Calculated properties

RuFeP4 (space group P2/m, No. 10) was studied in DFT (PBEsol) (remark: doubtful: the gap is so narrow that the bands may be inverted), where its hole conductivity effective mass (directional harmonic mean) equals 0.574 mₑ. Within DFT (PBEsol), ordered Hg0.2Zn0.8S0.2Se0.8 (space group I-4m2, No. 119) is found to have a hole conductivity effective mass (directional harmonic mean) of 0.183 mₑ, a VRH shear modulus G of 25.30 GPa, a Young's modulus (Voigt–Reuss–Hill average) of 67.11 GPa, a second-order elastic constant C11 of 104.9 GPa and a second-order elastic constant C12 of 33.49 GPa. Hf2SnGeO8 (space group I-4m2) (+2.25% shear strain between [110] and [001]) was studied in GLLB-SC (remark: doubtful), where its hole conductivity effective mass (directional harmonic mean) equals 1.814 mₑ. Within AM05, ordered Ge0.5Si0.5O2 (space group P-42_1m, No. 113) (+1.6% biaxial strain in the (001) plane, other dimensions held) is found to have a hole conductivity effective mass (directional harmonic mean) of 1.325 mₑ.